The (010) surface of Cd2STe (Pmc21) (15.0 Å film) was studied in r2SCAN, where its CBM depth below vacuum equals 4.3 eV.
$\mathrm{Hf_{Ti}}$ in Ti$_{2}$GaN (P6$_{3}$/mmc, #194) (sublattice concentration 1/16) was studied in PBEsol, where its energy of substitution equals 0.4 eV.
Within TM, $\mathrm{S_{Br}}$ in RbAgH$_{2}$Br$_{4}$ (I222, #23) (sublattice concentration 1/16) is found to have a total magnetization of the cell of 1 Bohr magnetons and a largest local spin magnetic moment μ$_{spin}$ of 0.179 Bohr magnetons.
Within PBEsol, a neutral Te vacancy in HgZn3Se3Te (P3m1) (32-atom cell, from the pure elements) is found to have an energy of formation of 0.2 eV.
Within AM05, $\mathrm{Ga_{Al}}$ in Zn$_{2}$AlNO$_{2}$ (Cmc2$_{1}$, #36) (sublattice concentration 1/6) (remark: doubtful: it includes the strain energy of another functional's geometry) is found to have an energy of substitution of 2.1 eV.
Within r2SCAN, CuGaAl (P4/nmm, #129) is found to have a formation energy from the elements of -0.2 eV atom⁻¹.
Within SevenNet-0 (machine-learned potential), Co4Ni4CuRu5 (Pm) is found to have a Voigt–Reuss–Hill shear modulus of 37.75 GPa, an E$_{Hill}$ of 106.8 GPa, a highest zone-center phonon frequency of the computed cell of 297.6 cm-1, an energy relative to the composition-weighted average of Co$_{2}$Ni$_{2}$Cu$_{3}$ and Co$_{2}$Ni$_{2}$Ru$_{3}$ in their R3m forms of 55.01 meV/atom, a Poisson's ratio ν$_{H}$ in the Hill approximation of 0.415 and a v$_{L}$ (polycrystal) of 5.053 km s⁻¹.
Within rVV10, LaFAt$_{2}$ (R3m, #160) is found to have a min. optical phonon freq. at Γ (imag. as negative) of 48.43 cm-1.
Within r2SCAN+D3(BJ)-ATM, the (100) surface of KZrF5 (Immm) (10.4 Å film) is found to have a CBM depth below vacuum of 1.9 eV.
Within rMS-RPBEl, Bi$_{2}$S$_{2}$Se (Immm, #71) is found to have a calculated minimum direct energy gap of 1.070 eV.
The (110) surface of Pd8Cu (I4/mmm) (17.3 Å film) was studied in HISS (remark: doubtful: it includes the strain energy of another functional's geometry), where its specific surface energy equals 1.4 J m⁻².
Within r2SCAN+SOC, the (11$\bar{2}$0) Ag$_{5}$Cu$_{2}$ surface (R$\bar{3}$m, #166) (7.0 Å thick film) is found to have a vacuum work function of 4.2 eV.
SrPdIn$_{4}$ (Cmcm, #63) was studied in SOGGA11, where its near-Fermi-level density of states (DOS, window half-width ≈ 0.4 eV) equals 0.413 states/eV per atom.
$\mathrm{Te_{Ta}}$ in LaTaO$_{4}$ (Cmc2$_{1}$, #36) (x_Te = 25%) was studied in r2SCAN, where its total magnetization of the cell equals 1 Bohr magnetons and its largest local spin magnetic moment μ$_{spin}$ equals 0.182 Bohr magnetons.
Neutral $\mathrm{B_{i}}$ in Ag$_{4}$GaSn (C2/m, #12) (24-atom supercell, referenced to the pure elements) was studied in LDA (remark: doubtful: it includes the strain energy of another functional's geometry), where its energy of formation equals 1.8 eV.
Within r2SCAN, a vanadium atom occupying a Sc lattice site (site 3 of 3) in B-type Sc$_{2}$O$_{3}$ (C2/m, #12) (sublattice concentration 1/12) (remark: doubtful: two programs disagree under PBEsol) is found to have a largest local spin magnetic moment μ$_{spin}$ of 1.808 Bohr magnetons.